compound  space group  system  functional  remark  (PF/τ)_max (300 K) [×10¹⁰ W/(m K² s)]  (PF/τ)_max (600 K) [×10¹⁰ W/(m K² s)]  (PF/τ)_max (900 K) [×10¹⁰ W/(m K² s)]
MgGaAlTe3Se  P1  electrons  r2SCAN with spin–orbit coupling  -  4.5  15  26
SrSbSe2F  No. 129  holes  r2SCAN with spin–orbit coupling  The undoped crystal's own electrons and holes change the coefficient by 10 μV/K or more up to 10¹⁹ per cm³ at 300 K, up to 10¹⁹ at 600 K and up to 10²⁰ at 900 K, and the second set's often at heavier doping and lower temperature too. Those values, of which some even have their sign reversed, hang on the gap, and on giving electrons and holes the same relaxation time. r2SCAN usually makes a gap too narrow. HSE06 gives these bands a gap of 0.06 eV  5.6  28  62